Simulation summary

| Compound | Space group | System | Theory | Remark | Result |
|---|---|---|---|---|---|
| hafnium oxide | No. 29 | yttrium dopant on a hafnium site paired with an yttrium dopant on a hafnium site (Y$_{\mathrm{Hf}}$–Y$_{\mathrm{Hf}}$) | DFT (r2SCAN) | the host may rearrange around Y_Hf–Y_Hf(+2); the host may rearrange around Y_Hf(+1) | association energy for (Y$_{\mathrm{Hf}}$–Y$_{\mathrm{Hf}}$)$^{2+}$ formed from Y$_{\mathrm{Hf}}^{+}$ + Y$_{\mathrm{Hf}}^{+}$ (isolated defects minus complex) -0.21 eV |
| diamond-cubic Ge | Fd-3m | C on Ge's site next to Ga on Ge's site | hybrid DFT (HSE06) | - | association energy for (C$_{\mathrm{Ge}}$–Ga$_{\mathrm{Ge}}$)$^{-}$ formed from C$_{\mathrm{Ge}}^{0}$ + Ga$_{\mathrm{Ge}}^{-}$ (isolated defects minus complex) 0.33 eV |